Calculated properties

formula  symmetry  case  theory  result
rhombohedral ordered In0.5Ga0.5Se  R3m, #160  -  DFT (LDA)  bulk modulus 31 GPa
PbFe2O4  Cc  +1.5% shear strain between [010] and [001]  DFT (LDA)  magnetic moment 0.00 μB per atom